Calculated properties

Compound  Space group  System  Method  Result
NaFeI4  I-4  -  PBEsol  unit-cell parameter a 6.765 Å; c 11.19 Å; mass per unit volume 3.803 g/cc; average nearest-neighbour interatomic distance 2.619 Å
Al3NAs2  I-4m2  at 4 GPa  r²SCAN  volumetric change -3.687 %
YGa4N5  I4/m  -  r²SCAN  ΔHf -0.46 eV per atom
Ga4BP5  I-4m2  -  HSE06  calculated Eg 1.42 eV